First-principles data

formula; symmetry; case; method; result; experiment
rutile vanadium dioxide (100); P4_2/mnm; 9.1-Å-thick slab; DFT-PBEsol; "density of states within about 0.2 eV of the Fermi level 0.421 states/eV per atom; spin polarisation near the Fermi level 88.13 %; largest spin moment on one atom 0.968 μB"; -
Al2GaInY2N6; P1; -; DFT (r2SCAN); volume 13.5 Å³ per atom; -
silicon (Si); Cmcm; V_Si (q = 0) defect (site 2 of 2), biaxially strained by +1% in the (11-20) plane, cell of 32 atoms; SCC-DFTB (tight binding); "computed widest gap near the Fermi level 1.268 eV; computed gap between filled and empty levels 1.268 eV"; undoped Si (cubic, Fd-3m): band gap 1.12 eV (298 K)
BiSbTe3; -; Pb_Bi defect in a sheet, substituted fraction x = 1/4; DFT-PBE; work function 5.03 eV; -
Ruddlesden-Popper MnSr2O4; -; -; DFT-PBE; "computed widest gap near the Fermi level 0.592 eV; computed gap between filled and empty levels 0.592 eV"; -
NiAs-type ZrTe; P63/mmc; (11-20) surface, 3.7 Å film; DFT-PBE; work function 3.83 eV; -
ZnCdO2; P3m1; -; HSE06+D4; "computed widest gap near the Fermi level 1.495 eV; computed gap between filled and empty levels 1.495 eV"; -
Cr3Si-type PtNb3; -; V_Nb (q = 0) defect, 32 atoms per supercell; DFT (r2SCAN); "mean outward shift of the defect site's first shell of neighbours -0.029 Å; largest shift of a host atom 0.096 Å"; -